[DFT-r2SCAN] Ag1 Mg4 [No. 139]: formation energy per atom = -0.1 eV per atom
[r2SCAN + spin-orbit coupling] C15H10F5NO [No. 9]: VB spin splitting = 0.00 meV, spin-splitting energy ΔE (CB) = 0.00 meV
[DFT-r2SCAN] F7 Li2 Rb2 Sr1 [No. 12]: E_VBM − E_VBM(opposite spin) = 0.06 eV
[r2SCAN+rVV10] Ba2 Ni2 Rh1 [No. 166]: interband part of Im ε(ω) at a photon energy of 3 eV = 10, interband part of Im ε(ω) at a photon energy of 5 eV = 3.8
[DFT-r2SCAN] B2 Pt1 Rh3 [No. 6] (remark: metallic, and in good metals electrons carry most of the heat): B/G = 3.97, longitudinal sound velocity = 5.28 km/s, transverse speed of sound = 2.29 km/s, Debye velocity = 2.59 km/s, Debye temp. = 335 K, glass limit of κ_lat = 1.0 W/m·K
[DFT-r2SCAN] Al1 Au1 Cu4 [No. 12]: unscreened Drude ħω_p = 8.20 eV, minimum Drude plasma frequency over polarization directions = 8.14 eV, quasi-static Q_LSPR (−ε1/ε2) at 633 nm = 2.8, total solar absorptance of an opaque surface = 21 %, visible transmittance T_vis at a film thickness of 10 nm = 48 %, spectral extent of optical hyperbolicity = 0.00 eV
[DFT-r2SCAN] Ag1 Hf4 In5 [No. 123]: formation energy per atom = -0.2 eV per atom
[DFT-r2SCAN] Ca1 Pd2 Y1 [No. 123]: mean Ca Bader volume = 13.1 Å³, mean Y Bader volume = 15.9 Å³, mean Pd Bader volume = 28.1 Å³